crystal; space group; case; theory; lowest q = 0 optical phonon frequency ν_opt (minus sign if imaginary) [cm-1]
MoSn2; I4/mcm; -; DFT-HSE06; 106.9
Zn3Mg2STe4; R3m; lattice fixed to that of Cd3Mg2STe4; DFT-r2SCAN; -36.55
Zn5S3Te2; C2; -; DFT-PBEsol; 72.62
Y2IrAuC; P4/mmm; -; DFT-PBEsol; 14.48